Simulation summary

Compound & Symmetry & Method & Result \\
\hline
CaLaCrMoO6 & Pc & r2SCAN+U and HSE06 & elastic tensor component C$_{46}$ -2.1 GPa \\
AsCd$_{2}$P$_{3}$Sn$_{2}$ & C2 & r2SCAN+rVV10 and r2SCAN & elastic tensor component C$_{44}$ 39.3 GPa; elastic tensor component C$_{55}$ 26.1 GPa; elastic tensor component C$_{66}$ 40.7 GPa; elastic tensor component C$_{15}$ -11.4 GPa; elastic tensor component C$_{25}$ 0.4 GPa; elastic tensor component C$_{35}$ 9.8 GPa \\
Ca4GdO(BO3)3 & Cm & r2SCAN and HSE06 & elastic tensor component C$_{11}$ 174 GPa; elastic tensor component C$_{12}$ 69.7 GPa; elastic tensor component C$_{13}$ 84.8 GPa; elastic tensor component C$_{22}$ 179 GPa; elastic tensor component C$_{23}$ 70.8 GPa; elastic tensor component C$_{33}$ 167 GPa \\
Mn2FeNbO6 & R3 & r2SCAN+U and HSE06 & elastic tensor component C$_{11}$ 293 GPa; elastic tensor component C$_{12}$ 146 GPa; elastic tensor component C$_{13}$ 109 GPa; elastic tensor component C$_{33}$ 222 GPa; elastic tensor component C$_{44}$ 59.0 GPa; elastic tensor component C$_{14}$ 12.9 GPa \\
Ag3PO4 & Pmn21 & DFT (r2SCAN) & elastic tensor component C$_{11}$ 125 GPa; elastic tensor component C$_{12}$ 60.6 GPa; elastic tensor component C$_{13}$ 63.8 GPa; elastic tensor component C$_{22}$ 107 GPa; elastic tensor component C$_{23}$ 55.4 GPa; elastic tensor component C$_{33}$ 85.9 GPa \\
KNiP3O9 & R3 & r2SCAN+U and HSE06 & elastic tensor component C$_{15}$ -2.5 GPa \\
yttrium scandium oxide (Y$_{3}$ScO$_{6}$) & Cmc2$_{1}$ & DFT (r2SCAN) & elastic tensor component C$_{44}$ 55.4 GPa; elastic tensor component C$_{55}$ 57.2 GPa; elastic tensor component C$_{66}$ 31.8 GPa \\
AgIn2SbTe2 & Cmc21 & r2SCAN+rVV10 and r2SCAN & elastic tensor component C$_{44}$ 11.2 GPa; elastic tensor component C$_{55}$ 10.7 GPa; elastic tensor component C$_{66}$ 13.2 GPa \\